## strontium aluminum silicide SrAlSi (P-6m2, hexagonal), (0001) surface plane
RPBE results
RPBE activation energy for NH3 dissociation from the gas phase: 0.41 eV
dissociation barrier of adsorbed NH3 (RPBE): 1.11 eV
RPBE transition-state energy for NH3 dissociation: 0.41 eV
DFT-RPBE adsorption energy Ead of molecularly adsorbed NH3: -0.70 eV
final-state energy EFS for NH3 dissociation (adjacent fragments, RPBE): 0.08 eV

## strontium antimonide Sr2Sb (I4/mmm, tetragonal), (101) surface plane
RPBE results
remark: on (101), nearest to Sr
RPBE activation energy for NH3 dissociation from the gas phase: 0.29 eV
dissociation barrier of adsorbed NH3 (RPBE): 0.90 eV
RPBE transition-state energy for NH3 dissociation: 0.29 eV
final-state energy EFS for NH3 dissociation (adjacent fragments, RPBE): -1.71 eV

## CaCu intermetallic (Pm-3m, cubic), (110) surface plane
RPBE results
RPBE activation energy for NH3 dissociation from the gas phase: 0.51 eV
dissociation barrier of adsorbed NH3 (RPBE): 1.00 eV
RPBE transition-state energy for NH3 dissociation: 0.51 eV
DFT-RPBE adsorption energy Ead of molecularly adsorbed NH3: -0.49 eV
final-state energy EFS for NH3 dissociation (adjacent fragments, RPBE): -0.55 eV

## Ca3NiCu2 intermetallic (Cmcm, orthorhombic), (010) surface plane
RPBE results
RPBE activation energy for NH3 dissociation from the gas phase: 0.33 eV
dissociation barrier of adsorbed NH3 (RPBE): 0.85 eV
RPBE transition-state energy for NH3 dissociation: 0.33 eV
DFT-RPBE adsorption energy Ead of molecularly adsorbed NH3: -0.52 eV
final-state energy EFS for NH3 dissociation (adjacent fragments, RPBE): -0.99 eV